| Compound | Case | Method | Remark | Result |
|---|---|---|---|---|
| Mo(110) slab with a p(2×1) array of O adatoms in threefold-coordinated hollows (½ monolayer) | Cl atom (bonded to Al, and to 2 Mo of the surface) of intact adsorbed AlMe2Cl, coverage 0.89 per nm² | r²SCAN ΔSCF on r²SCAN+rVV10 geometries | its lab check passed, but had no case like this; at best metastable, as a reacted form is lower | core-level Cl 2p3/2 binding energy (from the Fermi level, calibrated to one measured line) 199.17 eV |
| TMS-functionalized α-cristobalite SiO2(101) with 2.4 O-TMS and 2.4 OH per nm² | Cl atom (bonded to C of the surface; accepting an H bond from O) of reacted Cl2 (split into CH3Cl (with CH3 from the slab, with no bond to the surface) and Cl (on Si)), coverage 0.61 per nm² | PBEsol ΔSCF on r²SCAN+rVV10 geometries | its lab check passed, but had no case like this; one of several forms of this termination; other products may be lower | core-level Cl 2p3/2 binding energy (from the vacuum level of the adsorbate-free surface, calibrated to one measured line) 205.13 eV |